Computed values

Ta$_5$MoN$_6$ [P$\bar{6}$] was studied in SCAN+rVV10, where its DOS within ~0.4 eV of E$_F$ equals 0.283 states/eV per atom.
Within GGA-PBEsol, Mg3IrCu [Cmcm] is found to have a bulk elastic modulus of 70 GPa.
La$_5$RuSe$_4$ [I4/m] was studied in r²SCAN, where its unit-cell parameter a equals 9.595 Å, its lattice constant c equals 6.247 Å, its density ρ equals 6.419 g/cc, its nearest-neighbor distance averaged over all atoms equals 2.906 Å and its smallest interatomic separation equals 2.775 Å.
Within SCAN+rVV10, HfVW$_2$O$_{10}$ [Cm] is found to have a DOS within ~0.4 eV of E$_F$ of 0.124 states/eV per atom, a spin polarization near E$_F$ of 76.09 % and a maximum local spin moment of 0.730 μ_B.
A neutral $\mathrm{Ti_{Al}}$ center in TiAl$_2$ [I4/mmm] (Ti-rich case, periodic cell with 27 atoms) was studied in rSCAN (remark: doubtful: it includes the strain energy of another functional's geometry), where its E$_{form}$ equals -0.92 eV.
A neutral $\mathrm{V_{In}}$ center (site 4 of 5) in ordered In$_{0.625}$Al$_{0.375}$Sb [Cm] (48-atom supercell, elemental reference states) was studied in GGA-PBEsol, where its E$_{form}$ equals 1.88 eV.
Within PET-OMat-S (machine-learned potential), Ni$_4$In$_3$Bi$_3$ [Pm] is found to have a formation energy of 0.04 eV/atom.
Within HSE, the (001) surface of La2NiAu2 [C2/m] (10.5 Å film) is found to have a DOS within ~0.2 eV of E$_F$ of 0.706 states/eV per atom.
The (001) facet of Ta$_2$Mo$_2$C$_3$ [C2/m] (film 5.2 angstroms in thickness) was studied in r²SCAN+SOC, where its DOS within ~0.2 eV of E$_F$ equals 0.489 states/eV per atom.
Ba$_3$HfZrO$_7$ [Cmcm] was studied in GGA-PBEsol, where its mean atomic volume equals 15.6 Å³ per atom.
Within PBEsol+DMFT, a neutral $\mathrm{Vac_{V}}$ center in VMo$_7$ [R$\bar{3}$m] (supercell size: 32 atoms) is found to have a max. long-lived d moment (PM state) of 0.120 μ_B and a highest instantaneous on-site magnetic moment of the d electrons of 1.861 μ_B.
Within r²SCAN+SOC, Hf substituting for Zr (11-fold site) in Zr6AuBi2 [P31m] (1 in 18) (remark: doubtful: it includes the strain energy of another functional's geometry) is found to have a substitutional energy of 0.44 eV.